| Crystal | Symmetry | System | Functional | Result |
|---|---|---|---|---|
| ZnNi₂Tb₂(011) | Immm | no spin | r2SCAN meta-GGA | work function 2.9 eV |
| Hf₃GeB₄ | P-6m2 | - | r2SCAN meta-GGA | shear modulus μ 162 GPa; E 384 GPa |